Within r2SCAN, Rh3SrSi2 (space group Imma) is found to have an average net Bader charge per Sr atom of 1.38 e, an average net Bader charge per Rh atom of -0.85 e and an average net Bader charge per Si atom of 0.58 e. Within r2SCAN, UPaCoS4 (space group P-1) is found to have an average net Bader charge per Co atom of 0.62 e, an average net Bader charge per Pa atom of 2.13 e, an average net Bader charge per U atom of 1.88 e and an average net Bader charge per S atom of -1.16 e. Rh4Mo (space group I4/m) was studied in r2SCAN, where its average net Bader charge per Mo atom equals 1.00 e and its average net Bader charge per Rh atom equals -0.25 e. VTa3Ca3N8 (space group R-3m) was studied in r2SCAN, where its average net Bader charge per Ca atom equals 1.44 e, its average net Bader charge per Ta atom equals 2.53 e, its average net Bader charge per V atom equals 1.81 e and its average net Bader charge per N atom equals -1.72 e. K2HgPt(CN)6·2H2O (space group P2_1/c) was studied in r2SCAN+rVV10, where its average net Bader charge per H atom equals 0.60 e. Within r2SCAN, Zn12Au6Ba (space group R-3m) is found to have an average net Bader charge per Ba atom of 1.28 e, an average net Bader charge per Au atom of -0.89 e and an average net Bader charge per Zn atom of 0.34 e. Within r2SCAN+rVV10, InF (space group Aem2) is found to have an average net Bader charge per In atom of 0.83 e and an average net Bader charge per F atom of -0.83 e. Bi2PtPd (space group P-3m1) was studied in r2SCAN, where its average net Bader charge per Pd atom equals -0.36 e, its average net Bader charge per Pt atom equals -0.78 e and its average net Bader charge per Bi atom equals 0.57 e. AlAuAg14 (space group Amm2) was studied in r2SCAN, where its average net Bader charge per Ag atom equals -0.03 e, its average net Bader charge per Au atom equals -0.62 e and its average net Bader charge per Al atom equals 1.07 e. ZnLaCsSe3 (space group Cmcm) was studied in r2SCAN+rVV10, where its average net Bader charge per Cs atom equals 0.81 e, its average net Bader charge per La atom equals 1.85 e, its average net Bader charge per Zn atom equals 0.72 e and its average net Bader charge per Se atom equals -1.13 e. Within r2SCAN, Ga4Zn7Sr3 (space group C2/m) is found to have an average net Bader charge per Sr atom of 1.32 e, an average net Bader charge per Zn atom of -0.26 e and an average net Bader charge per Ga atom of -0.53 e. Within r2SCAN+rVV10, C18H26F12HgN2P2S2 (space group P-1) is found to have an average net Bader charge per F atom of -0.83 e. Within r2SCAN+rVV10, CuY8As3Te4 (space group R-3m) is found to have an average net Bader charge per Y atom of 1.71 e, an average net Bader charge per Cu atom of -2.02 e, an average net Bader charge per As atom of -1.97 e and an average net Bader charge per Te atom of -1.44 e. Ti2La2O7 (space group P2_1) was studied in r2SCAN, where its average net Bader charge per La atom equals 2.20 e, its average net Bader charge per Ti atom equals 2.30 e and its average net Bader charge per O atom equals -1.29 e. OsCe2N3 (space group Immm) was studied in r2SCAN, where its average net Bader charge per Ce atom equals 1.89 e, its average net Bader charge per Os atom equals 0.74 e and its average net Bader charge per N atom equals -1.50 e. Au6Sc5Ca (space group Immm) was studied in r2SCAN, where its average net Bader charge per Ca atom equals 1.37 e, its average net Bader charge per Sc atom equals 1.66 e and its average net Bader charge per Au atom equals -1.61 e. Within r2SCAN, Ta2Hf4C3As3 (space group C2/c) is found to have an average net Bader charge per Hf atom of 1.84 e, an average net Bader charge per Ta atom of 1.61 e, an average net Bader charge per C atom of -2.14 e and an average net Bader charge per As atom of -1.38 e. Ni2Zr2Ge (space group P4/mbm) was studied in r2SCAN, where its average net Bader charge per Zr atom equals 1.53 e, its average net Bader charge per Ni atom equals -1.11 e and its average net Bader charge per Ge atom equals -0.84 e. Y2MnNi2 (space group Immm) was studied in r2SCAN, where its average net Bader charge per Y atom equals 1.49 e, its average net Bader charge per Mn atom equals -0.22 e and its average net Bader charge per Ni atom equals -1.38 e. Within r2SCAN+rVV10, UCs2Sb2S6 (space group C2/m) is found to have an average net Bader charge per Cs atom of 0.83 e, an average net Bader charge per U atom of 2.17 e, an average net Bader charge per Sb atom of 0.82 e and an average net Bader charge per S atom of -0.91 e. Within r2SCAN+U, Hf2CrNaF11 (space group P-1) is found to have an average net Bader charge per Na atom of 0.92 e, an average net Bader charge per Cr atom of 1.65 e, an average net Bader charge per Hf atom of 2.93 e and an average net Bader charge per F atom of -0.77 e. Within r2SCAN+rVV10, K(O2)4 (space group P1) is found to have an average net Bader charge per K atom of 0.91 e and an average net Bader charge per O atom of -0.11 e. ZnBa2S3 (space group Pnma) was studied in r2SCAN+rVV10, where its average net Bader charge per Ba atom equals 1.48 e, its average net Bader charge per Zn atom equals 0.86 e and its average net Bader charge per S atom equals -1.27 e. MgRb2Po2 (space group Ibam) was studied in r2SCAN+rVV10, where its average net Bader charge per Rb atom equals 0.77 e, its average net Bader charge per Mg atom equals 1.55 e and its average net Bader charge per Po atom equals -1.55 e. Mn2NbTi (space group Fm-3m) was studied in r2SCAN, where its average net Bader charge per Ti atom equals 1.23 e, its average net Bader charge per Nb atom equals 0.55 e and its average net Bader charge per Mn atom equals -0.89 e. Within r2SCAN+rVV10, RhNiSr2Ge2 (space group Ibam) is found to have an average net Bader charge per Sr atom of 1.19 e, an average net Bader charge per Ni atom of -0.23 e, an average net Bader charge per Rh atom of -0.67 e and an average net Bader charge per Ge atom of -0.74 e. Within r2SCAN, LaBa3O4 (space group C2/m) is found to have an average net Bader charge per Ba atom of 1.32 e, an average net Bader charge per La atom of 1.94 e and an average net Bader charge per O atom of -1.47 e. La2Pd2Ga3 (space group C2/m) was studied in r2SCAN, where its average net Bader charge per La atom equals 1.34 e, its average net Bader charge per Pd atom equals -1.00 e and its average net Bader charge per Ga atom equals -0.22 e. Within r2SCAN+rVV10, In2K4S5 (space group P-1) is found to have an average net Bader charge per K atom of 0.82 e, an average net Bader charge per In atom of 1.28 e and an average net Bader charge per S atom of -1.17 e. Cs2AgZnS5C5N5 (space group Pmn2_1) was studied in r2SCAN, where its average net Bader charge per Cs atom equals 0.89 e, its average net Bader charge per Ag atom equals 0.47 e, its average net Bader charge per Zn atom equals 1.38 e, its average net Bader charge per C atom equals 0.53 e, its average net Bader charge per N atom equals -1.46 e and its average net Bader charge per S atom equals 0.20 e. Within r2SCAN, U3PbCs4O12 (space group Im-3m) is found to have an average net Bader charge per Cs atom of 0.85 e, an average net Bader charge per Pb atom of 1.48 e, an average net Bader charge per U atom of 2.96 e and an average net Bader charge per O atom of -1.15 e. Ga5Pt4La2 (space group Fmmm) was studied in r2SCAN, where its average net Bader charge per La atom equals 1.63 e, its average net Bader charge per Pt atom equals -1.19 e and its average net Bader charge per Ga atom equals 0.30 e.